thermal ALD of Rh on Rh(111) using Rh(EtCp)(COD) followed by HCOOH (doses: 10 Pa for 2 s then 100 Pa for 10 s, with 5 s purges, cod: 1,5-cyclooctadiene) was studied in a mean-field microkinetic model on rev-vdW-DF2 (worse than guessing on published processes) (remark: this model missed its lab check; the model has no sink for the precursor's carbon, so any that stays limits growth; no growth of Rh, with solid C favoured; that may be false, as this functional puts deposition too far uphill), where its net growth per cycle (GPC) of Rh at 400 °C equals 0.0063 atoms/nm².